Simulation summary

r2SCAN+rVV10 gives Be₃ZnAt₈ (space group C2, No. 5) (remark: doubtful: it includes the strain energy of another functional's geometry) an excess enthalpy over a mechanical mixture of Ibam BeAt₂ and Ibam ZnAt₂ of 4.244 meV/atom.